First-principles data

- GeH3Cl in Cmc2_1: r2SCAN+D3(BJ)-ATM (remark: doubtful) hole mass (harmonic mean over directions) 1.448 m_e
- Ge5H10N2Te2 in C2/c, pressurized to 6 GPa: HSE06 electron effective mass 0.61 m_e